| crystal | space group | system | theory | remark | result |
|---|---|---|---|---|---|
| 4H-silicon carbide | #186 | Be_Si-F_C complex, global-minimum configuration found for each charge state | HSE | not checked against measurements | ε(+1/-1) − E_VBM at ΔV/V = -1.5% (hydrostatic) 1.988 eV; ε(+1/-1) − E_VBM at ΔV/V = +1.5% (hydrostatic) 1.977 eV; ε(+1/-1) − E_VBM at -2% biaxial (001) strain 1.821 eV; ε(+1/-1) − E_VBM at +2% biaxial (001) strain 1.935 eV; CTL (+1/-1) from the valence band edge at -1% strain, [100] uniaxial loading, most favourable orientation 1.852 eV; CTL (+1/-1) from the valence band edge at +1% strain, [100] uniaxial loading, most favourable orientation 1.934 eV |
| zinc-blende gallium phosphide | #216 | Cd_Ga-v_Ga complex, global-minimum configuration found for each charge state | HSE | the pair may not be bound; not checked against measurements | ε(-2/-3) − E_VBM at ΔV/V = -1.5% (hydrostatic) 1.401 eV; ε(-2/-3) − E_VBM at ΔV/V = +1.5% (hydrostatic) 1.267 eV; charge transition level ε(-2/-3) relative to the VBM at -2% biaxial strain in the (001) plane, most favorable defect orientation 1.484 eV; charge transition level ε(-2/-3) relative to the VBM at +2% biaxial strain in the (001) plane, most favorable defect orientation 1.168 eV; CTL (-2/-3) from the valence band edge at -1% strain, [110] uniaxial loading, most favourable orientation 1.404 eV; CTL (-2/-3) from the valence band edge at +1% strain, [110] uniaxial loading, most favourable orientation 1.317 eV |
| beta-gallium(III) oxide | #12 | S_O-v_O complex, global-minimum configuration found for each charge state | HSE | the pair may not be bound; its two charges lie on unlike sites or axes; not checked against measurements | ε(+4/+2) − E_VBM at ΔV/V = -1.5% (hydrostatic) 1.117 eV; ε(+4/+2) − E_VBM at ΔV/V = +1.5% (hydrostatic) 1.133 eV; ε(+4/+2) − E_VBM at -2% biaxial (001) strain 1.173 eV; ε(+4/+2) − E_VBM at +2% biaxial (001) strain 0.951 eV; ε(+4/+2) − E_VBM under [100] uniaxial stress at -1% strain 1.144 eV; ε(+4/+2) − E_VBM under [100] uniaxial stress at +1% strain 1.100 eV |